Simulation summary

* NaMgSb (P4/nmm): HSE06 theoretical bandgap 1.65 eV
* NaLaZr2O6 (Cm): PBEsol directionally averaged hole effective mass (harmonic mean) 1.453 m₀
* B2 NbRu: PBE (remark: without LO-TO splitting) maximum zone-center phonon frequency (no LO-TO splitting) 120 cm⁻¹
* WMoS4, two-dimensional crystal, uniaxial strain ε_xx = -0.75%, x ∥ shortest lattice vector: GFN1-xTB (tight binding) (remark: doubtful) directionally averaged hole effective mass (harmonic mean) 1.207 m₀
* Ti3Mo3SiGe2 (P-62m): r2SCAN Fermi-level density of states 0.779 states/eV per atom
* SiGe (P-6m2): GW (G0W0@PBE) theoretical bandgap 0.86 eV [experimental value: Si0.5Ge0.5 (alloy, amorphous): optical gap = 1.45 eV (film, hydrogenated a-Si,Ge:H, about 50 at.% Ge, glow discharge, Tauc plot)]
* Ga2AlN3 (P63mc), -2% biaxial strain in the (10-10) plane: PBEsol directionally averaged hole effective mass (harmonic mean) 0.597 m₀, E(ε) − E(0) 11.30 meV atom⁻¹, mean biaxial stress (tension positive) -8.193 GPa
* HfZrN2 (P-6m2), +2.4% biaxial strain in the (0001) plane, other dimensions held: PBE mean nearest-neighbour (NN) spacing 2.314 Å, minimum first-shell distance around Hf 2.307 Å, largest Hf–ligand distance in the first coordination shell 2.307 Å